quadruple perovskite GdCu3Fe4O12, at 600 kelvin
functional: r2SCAN+U
lattice thermal conductivity: 3.2 W/(m K)
lattice thermal conductivity in 100 nm grains: 2.5 W/(m K)
lattice thermal diffusivity: 0.83 mm²/s
tunnelling percent of conductivity: 23

I5 Rb6 in C2/m, no. 12
functional: r2SCAN+rVV10
formation energy: -1.52 eV/atom